Crystal & Space group & Method & Strongest infrared line [cm-1] & Strongest infrared line's intensity [km/mol] & Total infrared intensity [km/mol] & Highest polar longitudinal frequency [cm-1] \\
\hline
AgB₄O₆F & C2 & DFT-r2SCAN & 1245 & 3126 & 10452 & 1550 \\
Al2MoO6 & P42/mnm & DFT-r2SCAN & 349 & 3338 & 13333 & 851 \\
NiC4O4·4H2O & C2/c & r2SCAN+U+rVV10 and HSE06 & 3474 & 3360 & 20752 & 3687 \\
RbSbO2 & C2/c & DFT-r2SCAN & 275 & 1138 & 2036 & 655 \\
Ba₂SrCaTe₄ & P2/m & r2SCAN+rVV10 and r2SCAN & 125 & 274 & 1432 & 185 \\
claudetite (As2O3) & P21/c & r2SCAN+rVV10 and r2SCAN & 616 & 1077 & 3810 & 857 \\
Li2NiGe3O8 & P4332 & r2SCAN+U and HSE06 & 413 & 3096 & 8033 & 729 \\
thallium hexafluoroarsenate & R-3 & DFT-r2SCAN & 663 & 759 & 1711 & 719 \\
Ca₂NbMoO₆ & C2/m & r2SCAN+U and HSE06 & 543 & 2532 & 13418 & 756 \\
Pt₂ZrO₆ & P-31m & DFT-r2SCAN & 522 & 5014 & 9496 & 697 \\
SrLa₂Te₄ & Cmcm & r2SCAN+rVV10 and r2SCAN & 119 & 599 & 1664 & 173 \\
FeSnSbO₆ & P4₂nm & r2SCAN+U and HSE06 & 441 & 2503 & 7881 & 765 \\